{"formula": "TiSiO4 (titanium orthosilicate)", "sg": "P-6m2", "xc": "GGA-PBEsol", "remark": "doubtful: it includes the strain energy of another functional's geometry", "formation energy from the elements [eV per atom]": -2.9}
{"formula": "GaAl5P6", "sg": "Pm", "xc": "GFN1-xTB (tight binding)", "cell volume per atom [Å3/atom]": 22}